r2SCAN meta-GGA predicts that orthorhombic Al3Pt (space group Cmcm) has a ΔEf of -0.68 eV/atom.

r²SCAN+U gives monoclinic CaFeO5Si (space group C2/c) a ΔEf of -2.57 eV/atom.

r2SCAN meta-GGA gives tetragonal AsGe3Pd4Sr2 (space group P-4m2) a ΔEf of -0.74 eV/atom.

r2SCAN meta-GGA gives ZrMn3Zn9 (space group C2/m) a ΔEf of -0.13 eV/atom.

r²SCAN+rVV10 predicts that monoclinic BrCl2Rh (space group C2/m) has a ΔEf of -0.81 eV/atom.

r2SCAN meta-GGA predicts that monoclinic AlAmBa2O5 (space group P21) has a ΔEf of -3.13 eV/atom.

r²SCAN+rVV10 gives C13H11ClF3NO2 (space group P-1) a ΔEf of -0.40 eV/atom.

In the lab, KSeH (R-3m) shows a formation enthalpy of -35.9 kcal/mol (298 K). r²SCAN+rVV10 predicts that KSeH (space group R3m) has a ΔEf of -0.82 eV/atom.

r2SCAN meta-GGA predicts that La2Cu4Sn3Ge (space group P-4m2) has a ΔEf of -0.49 eV/atom.

r2SCAN meta-GGA gives orthorhombic Ge4Ir4Mg3 (space group Immm) a ΔEf of -0.40 eV/atom.

r²SCAN+U predicts that monoclinic Cl4Cs2O2Pu (space group C2/m) has a ΔEf of -2.28 eV/atom.

r2SCAN meta-GGA predicts that BaIr2GaGe (space group I4mm) has a ΔEf of -0.65 eV/atom.

r2SCAN meta-GGA gives tetragonal CuMgRh14 (space group P4/mmm) a ΔEf of -0.03 eV/atom.

r2SCAN meta-GGA predicts that orthorhombic AsSn3Ta12 (space group Pmmm) has a ΔEf of -0.11 eV/atom.

r²SCAN+rVV10 gives monoclinic AuTe5Y6 (space group C2/m) a ΔEf of -1.50 eV/atom.

r²SCAN+rVV10 predicts that tetragonal BrF2IRa2 (space group P4mm) has a ΔEf of -3.28 eV/atom.

r²SCAN+rVV10 gives orthorhombic Ac4BCl5 (space group Immm) a ΔEf of -1.92 eV/atom.

r2SCAN meta-GGA predicts that CuGaMo2O8 (space group C2/c) has a ΔEf of -1.89 eV/atom.

r²SCAN+rVV10 gives VSeCl (space group C2/m) a ΔEf of -1.33 eV/atom.

r²SCAN+rVV10 gives monoclinic Cl6GdNp (space group C2) a ΔEf of -2.51 eV/atom.

r²SCAN+rVV10 predicts that monoclinic ordered NaGaTe1.5Se0.5 (space group C2) has a ΔEf of -0.76 eV/atom.

r2SCAN meta-GGA gives cubic Ba2O6ReTm (space group Fm-3m) a ΔEf of -2.97 eV/atom.

r2SCAN meta-GGA gives orthorhombic AlBaMg4 (space group Pmma) a ΔEf of -0.07 eV/atom.

r²SCAN+U predicts that triclinic CuGe4Lu2O12 (space group P-1) has a ΔEf of -2.36 eV/atom.

r²SCAN+rVV10 predicts that monoclinic Ba2Rb3Te6U (space group C2/m) has a ΔEf of -1.48 eV/atom.

r2SCAN meta-GGA gives tetragonal AgCuGe2Sr (space group I-4m2) a ΔEf of -0.35 eV/atom.

r2SCAN meta-GGA predicts that cubic Cu4MgNd (space group F-43m) has a ΔEf of -0.18 eV/atom.

r2SCAN meta-GGA predicts that tetragonal Al3CeCu (space group I4mm) has a ΔEf of -0.49 eV/atom.

r²SCAN+rVV10 predicts that Rb8Zr6GeBr20 (space group Fm-3m) has a ΔEf of -1.72 eV/atom.

r2SCAN meta-GGA gives monoclinic Ge5Pt2 (space group C2/c) a ΔEf of -0.18 eV/atom.

r²SCAN+rVV10 gives monoclinic Nb2Se9 (space group C2/c) a ΔEf of -0.59 eV/atom.

r2SCAN meta-GGA gives rhombohedral AgCoPd2 (space group R3m) a ΔEf of 0.04 eV/atom.